Calculated properties

HSE06 run on Na2ThP2 in P-3m1 finished: length of lattice vector a = 4.366 Å, c = 7.401 Å, density = 4.621 g/cc, average nearest-neighbor distance ⟨dNN⟩ = 2.851 Å, minimum atomic pair distance r_min = 2.829 Å